## amorphous Ga-Zn-O with Ga:Zn = 2:1, Ga atom (neighbours O at 1.82, 1.85, 1.90 and 1.91 Å; nearest metal Ga at 3.02 Å; 2.16 Å from the defect) at an O vacancy (charge +2; the missing O was bonded to 2 Ga and 2 Zn; nearest metals Ga at 2.2 Å, Zn at 2.4 Å, Ga at 2.4 Å, Zn at 2.7 Å and Zn at 2.8 Å)
DFT (r2SCAN) results
remark: such values missed their lab check; a learned potential made the glass
⁷¹Ga C_Q: 28.1 MHz
quadrupole asymmetry parameter η: 0.44

## amorphous Ga-Zn-O with Ga:Zn = 1:1, Ga atom (bonded to 4 O; 3.21 Å from the defect) at an O vacancy holding two H (charge +2; as one H on metal and a hydroxyl; the missing O was bonded to 2 Ga and 1 Zn; nearest metals Ga at 1.7 Å, Ga at 1.9 Å, Zn at 2.3 Å, Zn at 2.7 Å and Ga at 3.4 Å)
DFT (r2SCAN) results
remark: such values missed their lab check; a learned potential made the glass
⁷¹Ga C_Q: 10.4 MHz
quadrupole asymmetry parameter η: 0.53

## amorphous Ga-Zn-O with Ga:Zn = 5:1, Ga atom (bonded to 5 O; 3.54 Å from the defect) at an O vacancy holding two H (charge 0; as two H on metals; the missing O was bonded to 3 Ga; nearest metals Ga at 1.7 Å, Ga at 1.9 Å, Ga at 2.1 Å, Zn at 2.9 Å and Ga at 3.0 Å)
HSE06 on r2SCAN geometries results
remark: such values missed their lab check; a learned potential made the glass; the sign means little, as η is near 1
⁷¹Ga C_Q: 19.2 MHz

## amorphous In-Ga-O with In:Ga = 1:2, Ga atom (bonded to 4 O; 3.13 Å from the defect) at an O vacancy (charge +2; the missing O was bonded to 3 Ga; nearest metals Ga at 1.9 Å, Ga at 2.2 Å, Ga at 2.6 Å, In at 2.8 Å and Ga at 3.1 Å)
HSE06 on r2SCAN geometries results
remark: such values missed their lab check; a learned potential made the glass; includes a lasting rearrangement of the glass
⁷¹Ga C_Q: 26.0 MHz